Calculated properties

Calculations on SnV4B2Se [#187] with PBEsol yield a second-order elastic constant C33 of 285.4 GPa, a second-order elastic constant C44 of 142.8 GPa, a ν (Hill average) of 0.241, a polycrystalline P-wave velocity of 6.740 km/s, an isotropic aggregate VS of 3.936 km/s and a Debye temperature from elastic constants of 553.9 K.